Calculated properties

Calculations on orthorhombic CaBi2IrO8 [Cmmm, No. 65] with r²SCAN yield an oxygen 2p occupation number per atom of 4.9 and an oxygen 2p band centre (filled states only, Fermi level at zero) of -3.44 eV. With r²SCAN+rVV10, we obtain for C30H32N6O2 [P-1] a nitrogen 2p occupation number per atom of 3.1 and a normalized first moment of the occupied N 2p projected density of states about the VBM of -4.69 eV.